Simulation summary

Within DFT-r2SCAN, F incorporated on the P sublattice in zinc blende aluminum monophosphide is found to have a distance from the F atom to its nearest neighbour, Al (charge 0) of 1.87 Å and a displacement of the F atom from the lattice site (charge 0) of 1.21 Å.
Within r2SCAN+rVV10, F at an interstitial site in aluminium antimonide (AlSb) is found to have a distance from the F atom to its nearest neighbour, Al (charge +1) of 1.73 Å.